Al-on-Ga substitutional defect near the amorphous Al2O3/amorphous InGaZnO4 heterointerface, 2.2 Å into the amorphous InGaZnO4 from interface 1 by r2SCAN (remark: one site in one model; shallow levels aren't counted; includes a wider rearrangement of the stack) => lowest-formation-energy charge state with the Fermi level at the valence band edge of amorphous InGaZnO4 2 e, stable charge state with the Fermi level at the conduction band minimum of a-InGaZnO4 0.00 e
an O vacancy with added S near the interface of amorphous SiO2 on amorphous InGaZnO4 (model 2), 6.6 Å into the amorphous InGaZnO4 from interface 1 by HISS (remark: one site in one model; shallow levels aren't counted) => lowest-formation-energy charge state with the Fermi level at the valence band edge of amorphous InGaZnO4 2 e, stable charge state with the Fermi level at the conduction band minimum of a-InGaZnO4 0.00 e
a-HfO2/a-InGaZnO4 interface with a nearby oxygen vacancy, 6.3 Å into the amorphous InGaZnO4 from interface 1 by HSE06 (remark: one site in one model; shallow levels aren't counted; a nearby site is lower; a lower state of another sort isn't counted; includes a wider rearrangement of the stack; a lower structure may be missing) => lowest-formation-energy charge state with the Fermi level at the valence band edge of amorphous InGaZnO4 2 e, stable charge state with the Fermi level at the conduction band minimum of a-InGaZnO4 0.00 e